Simulation summary

When scheelite lutetium orthoniobate (001) (d_slab = 5.4 Å) is calculated with HISS, the calculated minimum vertical band gap is 6.753 eV.
When the point defect Cr_{Si} in wurtzite-stannite Cu2HgSiS4 (1/4 substitution) is calculated with r2SCAN meta-GGA, the substitution energy E_sub is 0.35 eV.
When ordered Sc0.6Ga0.2Al0.2N [Imm2] is calculated with r²SCAN+D3(BJ)-ATM, the mean atomic volume is 10.4 Å3/atom.
When Hf5N4 (100) [I4/m] (d_slab = 3.5 Å) is calculated with BLYP, the calculated VBM–CBM gap is 0.00 eV.
We ran r2SCAN meta-GGA on the point defect Sr_{K} in double perovskite K2LiAlH6 (1/8 substitution) and found that its unit-cell parameter a is 7.810 Å, its average nearest-neighbor distance at the 12-coordinate dopant site is 2.649 Å and its relative variation of the volume per atom is 1.835 %.
We ran HSE06 hybrid DFT on Bi3TeSe3 (010) [P21/m] (d_slab = 6.1 Å) and found that its WF is 4.53 eV.
We ran r2SCAN meta-GGA on Mo3Si5C8 [R3m] and found that its heat of formation is 0.08 eV per atom.
We ran DFT (PBEsol) on the point defect V_{Nb}× (site 6 of 6) in TaNb14Ir [Cmmm] (32-atom simulation cell, with respect to the elemental phases) and found that its formation energy E_f is 3.20 eV.
We ran DFT-LDA on ScPdP [Pnma] and found that its calculated VBM–CBM gap is 0.00 eV.
We ran DFT (PBEsol) on the point defect Cd_{Sb} in stephanite (Ag5SbS4) (1/4 substitution) and found that its substitution energy E_sub is 0.49 eV.
When L12 Au3Cu is calculated with HSE12, the mean density of states in a window of roughly ±0.4 eV centred on E_F is 0.225 states/eV per atom.
When the point defect N_{O} (site 3 of 4) in ordered Mg0.75Cd0.125Zn0.125O [C2/m] (6.25% N doping) is calculated with HSE06 hybrid DFT, the calculated widest band gap in the vicinity of the Fermi level is 1.587 eV, the calculated energy gap between occupied and unoccupied states is 1.209 eV, the cell spin magnetic moment is 1 μ_B and the largest local magnetic moment (spin contribution) is 0.650 μ_B.